Simulation summary

According to DFT-r2SCAN, a two-dimensional crystal of NbSe2 has a vacuum work function of 5.65 eV.

At the DFT-PBEsol level, Ni2PtPdCo2 in P3m1 (superlattice period 1 + 1) shows an average DOS within approximately ±0.4 eV of the Fermi level of 1.193 states/eV per atom, a near-EF spin polarization of -64.35 % and a largest atomic spin magnetic moment of 1.812 μB.

At the DFT-HSE06 level, Al2AsPS4Se4 in P2 (1 + 1 superlattice) shows a calculated bandgap of 2.25 eV.

According to DFT-r2SCAN, PdCuAu in P2/m (superlattice period 1 + 1) has an average DOS within approximately ±0.4 eV of the Fermi level of 0.360 states/eV per atom.

At the revPBE level, Ni3Pt3CoMn in Pmm2 (superlattice period 1 + 1) (remark: doubtful: it includes the strain energy of another functional's geometry) shows a formation energy of -0.15 eV per atom.

According to PET-OMAD-S (machine-learned potential), SnPbSi2Ge4 in P3m1 (1 + 1 superlattice) has a C44 of 25.71 GPa.

According to DFT-PBE, Ni3Cu3Ir2 in P2/m (superlattice period 1 + 1) has a mass per unit volume of 12.54 g/cm^3, a mean nearest-neighbour distance of 2.521 angstrom, a lattice parameter a of 4.573 angstrom, a unit-cell edge length b of 2.627 angstrom, a lattice parameter c of 8.406 angstrom and a lattice angle β of the conventional cell of 99.90 °.

According to PET-OMat-S (machine-learned potential), hexagonal BiNa3 in P6_3/mmc has a formation energy of -0.37 eV per atom. Experiment gives it a formation enthalpy of -191 kJ/mol.

According to DFT-PBE, ordered Al0.5Ga0.5P in P3m1 (superlattice period 2 + 2) has a mean atomic volume of 20.9 Å³ per atom.

At the DFT-PBEsol level, VGeO4 in Cmmm (superlattice period 1 + 1) shows a mean separation ⟨d⟩ between germanium and its 6 closest neighbors of 1.897 angstrom.

According to DFT-PBE, HfZrO4 in I-4m2 (1 + 1 superlattice) has a highest Gamma-point phonon wavenumber of the calculated cell of 617.1 cm-1.

At the DFT-PBEsol level, In3GaAl2Sb3As3 in Pmm2 (1 + 1 superlattice) shows a mass per unit volume of 5.137 g/cm^3, a mean nearest-neighbour distance of 2.584 angstrom, a lattice parameter a of 4.291 angstrom, a unit-cell edge length b of 4.345 angstrom, a lattice parameter c of 18.34 angstrom and a mean separation ⟨d⟩ between antimony and its 4 closest neighbors of 2.713 angstrom.

According to DFT-PBEsol, Cd4AsPCl2 in Pm (superlattice period 1 + 1) has a formation energy of -0.32 eV per atom.

According to DFT-PBE, Ni2PtPdCo2Fe2 in Pmmm (superlattice period 2 + 2) has a magnetization M of 1.40 μ_B/atom.

At the DFT-PBE level, Fe2TeSeS2 in Pm (2 + 2 superlattice) (remark: doubtful: it includes the strain energy of another functional's geometry) shows a formation energy of -0.32 eV per atom.

At the DFT-PBEsol level, Ni2CuCoFe4 in P4/mmm (superlattice period 2 + 2) shows an average DOS within approximately ±0.4 eV of the Fermi level of 0.949 states/eV per atom, a near-EF spin polarization of -50.59 % and a largest atomic spin magnetic moment of 2.639 μB.